Computed values

Formula & Symmetry & Case & Functional & Remark & Result \\
\hline
Bi$_{3}$SbSTe$_{5}$ & P1, triclinic & +1.5% shear strain between [010] and [100] & HSE06@PBE & - & calculated band-gap energy 0.60 eV \\
Co$_{6}$MoNb & P$\bar{6}$m2, hexagonal & -2.25% uniaxial strain along [0001] & DFT (PBE) & doubtful & net magnetization 0.21 Bohr magnetons per atom \\